{"formula": "NbCrPt14", "sg": "P-1", "xc": "vdW-DF-C09", "net magnetic moment [μB/atom]": 0.1}